DFT results

| Compound | System | Theory | Remark | Result |
|---|---|---|---|---|
| amorphous gallium-zinc oxide (5:1 Ga:Zn) | O atom (bonded to 2 Ga and 1 Zn; 3.16 Å from the defect) at an O vacancy with one H 2.8 Å away (charge -1; as H on metal; the missing O was bonded to 3 Ga; the metals nearest to the vacant site are Ga at 1.5 Å, Ga at 1.6 Å, Ga at 2.3 Å, Ga at 2.9 Å and Ga at 3.1 Å) | r2SCAN | such values missed their lab check; a learned potential made the glass; metals trap two of the electrons | ¹⁷O QCC (C_Q) 5.16 MHz; asymmetry parameter of the nuclear quadrupole interaction 0.27 |
| amorphous indium-zinc oxide (5:1 In:Zn) | O atom (bonded to 3 In; 3.32 Å from the defect) at interstitial H (charge -1; as H on metal; nearest metals In at 1.9 Å, In at 2.0 Å, Zn at 2.7 Å, In at 3.2 Å and In at 3.4 Å) | LAK on r²SCAN geometries | such values missed their lab check; a learned potential made the glass; usually not the lowest form at this charge | ¹⁷O QCC (C_Q) 5.51 MHz |
| amorphous indium-zinc oxide (1:2 In:Zn) | O atom (bonded to 2 In and 2 Zn; 3.92 Å from the defect) at an O vacancy holding two H (charge +2; as one H on metal and a hydroxyl; the missing O was bonded to 1 In and 3 Zn; nearest metals Zn at 1.9 Å, Zn at 2.0 Å, In at 2.2 Å, Zn at 2.2 Å and Zn at 2.8 Å) | r2SCAN | such values missed their lab check; a learned potential made the glass | ¹⁷O QCC (C_Q) 1.08 MHz; asymmetry parameter of the nuclear quadrupole interaction 0.55 |
| amorphous gallium-zinc oxide (1:5 Ga:Zn) | O atom (bonded to 4 Zn at 1.96 to 2.05 Å) (the lower in coupling of 2 such), defect-free, quenched sample 6 | r²SCAN with semicore states | such values missed their lab check; a learned potential made the glass; the sign means little, as η is near 1 | ¹⁷O QCC (C_Q) -2.07 MHz |
| amorphous In-Ga oxide (In:Ga = 1:2) | O atom (bonded to 1 In and 2 Ga; 3.03 Å from the defect) at interstitial H (charge -1; as H on metal; nearest metals Ga at 1.8 Å, In at 2.0 Å, In at 2.7 Å, Ga at 3.2 Å and In at 3.4 Å) | r2SCAN | such values missed their lab check; a learned potential made the glass; usually not the lowest form at this charge | ¹⁷O QCC (C_Q) 4.67 MHz; asymmetry parameter of the nuclear quadrupole interaction 0.47 |
| amorphous gallium-zinc oxide (1:1 Ga:Zn) | O atom (bonded to 3 Ga and 1 Zn; to 3 Ga without the defect; 3.84 Å from the defect) at an O vacancy (charge +2; the missing O was bonded to 2 Ga and 1 Zn; nearest metals Ga at 2.0 Å, Ga at 2.1 Å, Zn at 2.1 Å, Ga at 2.2 Å and Ga at 3.2 Å) | r2SCAN | such values missed their lab check; a learned potential made the glass; includes a lasting rearrangement of the glass | ¹⁷O QCC (C_Q) 3.77 MHz; asymmetry parameter of the nuclear quadrupole interaction 0.36 |
| amorphous InGaZnO4 quenched at 3 K/ps | O atom (bonded to 1 In, 1 Ga and 1 Zn; 2.60 Å from the defect) at an O vacancy holding two H (charge 0; as two H on metals; the missing O was bonded to 2 In and 2 Zn; nearest metals In at 2.0 Å, Zn at 2.0 Å, Zn at 2.2 Å, In at 2.7 Å and Ga at 3.3 Å) | HSE06 on r²SCAN geometries | such values missed their lab check; a learned potential made the glass | ¹⁷O QCC (C_Q) 4.81 MHz |
| amorphous In-Ga-Zn-O (In:Ga:Zn = 2:1:3) | O atom (bonded to 1 In, 1 Ga and 2 Zn; 2.86 Å from the defect) at an O vacancy holding one H (charge -1; as H on metal; the missing O was bonded to 1 In, 1 Ga and 1 Zn; nearest metals Zn at 1.7 Å, Ga at 1.7 Å, In at 2.3 Å, In at 2.8 Å and Zn at 3.2 Å) | LAK on r²SCAN geometries | such values missed their lab check; a learned potential made the glass; it may ionize in a larger cell; metals trap two of the electrons, and in HSE06 such forms are almost never as stable as charge +1; the sign means little, as η is near 1 | ¹⁷O QCC (C_Q) 1.52 MHz |